Computed values

With PBEsol+DMFT, we obtain for NbP (R3m) a maximum long-time d-shell magnetic moment in the paramagnetic phase of 0.175 μB, a max. instantaneous d moment of 1.744 μB and a quasiparticle mass enhancement of 1.121.
With PBEsol+DMFT, we obtain for PtPdSi (F-43m, cubic) a maximum long-time d-shell magnetic moment in the paramagnetic phase of 0.000 μB, a max. instantaneous d moment of 0.755 μB and a quasiparticle mass enhancement of 1.012.
Calculations on HfV2C2 (Immm, orthorhombic) with PBEsol+DMFT yield a maximum long-time d-shell magnetic moment in the paramagnetic phase of 0.098 μB, a max. instantaneous d moment of 1.747 μB and a quasiparticle mass enhancement of 1.155.
Calculations on LaTiNi2 (Amm2, orthorhombic) with PBEsol+DMFT yield a maximum long-time d-shell magnetic moment in the paramagnetic phase of 0.271 μB, a max. instantaneous d moment of 1.651 μB and a quasiparticle mass enhancement of 1.238.
With PBEsol+DMFT, we obtain for TiZr2 (I4/mmm, tetragonal) (in the HfZr2 lattice) a maximum long-time d-shell magnetic moment in the paramagnetic phase of 0.218 μB, a max. instantaneous d moment of 1.665 μB and a quasiparticle mass enhancement of 1.071.
Calculations on KMnTe2 (I-4m2, tetragonal) with PBEsol+DMFT yield a maximum long-time d-shell magnetic moment in the paramagnetic phase of 3.768 μB and a max. instantaneous d moment of 3.907 μB.
Calculations on TaRhCoZn (I-4m2, tetragonal) (pressure: 20 GPa) with PBEsol+DMFT yield a maximum long-time d-shell magnetic moment in the paramagnetic phase of 0.120 μB, a max. instantaneous d moment of 1.395 μB and a quasiparticle mass enhancement of 1.191.
With PBEsol+DMFT, we obtain for ordered RuAl2.25In0.75 (P2/m, monoclinic) a maximum long-time d-shell magnetic moment in the paramagnetic phase of 0.056 μB, a max. instantaneous d moment of 1.375 μB and a quasiparticle mass enhancement of 1.056.